First-principles data

Calculations on the reaction of H$_2$SO$_4$ with Si(OH)$_2$F–OSi(OH)$_3$ (model compound for SiO$_2$) that cleaves the Si–O linkage in aqueous solution (3 further explicit waters, etchant at 1 mol/L, its parts already together, associative path) with LC-ωPBE-D3(BJ)/SMD//B3LYP-D4 (remark: this method missed its lab check; the change with temperature is unreliable) yield a log10 of the Eyring rate per bond in s⁻¹ (80 °C, 1 mol/L of preassociated etchant) of 0.2 and a log10 of the Eyring rate per bond in s⁻¹ (160 °C, 1 mol/L of preassociated etchant) of 0.4.

Calculations on the aqueous cleavage of the Si-O bond of Si(OSi(OH)3)(OH)2-OSi(OH)3 (a cluster model of SiO2) by acid hydrolysis with H3O⁺ (3 further explicit waters, etchant at 1 mol/L, associative path) with LC-ωPBE-D3(BJ)/SMD//B3LYP-D4 (remark: this method missed its lab check; the change with temperature is unreliable; probably too high, as the hydronium must stay beside the bond) yield a log10 of the Eyring rate per bond in s⁻¹ (80 °C, 1 mol/L of etchant) of -1.5 and a log10 of the Eyring rate per bond in s⁻¹ (160 °C, 1 mol/L of etchant) of -0.8.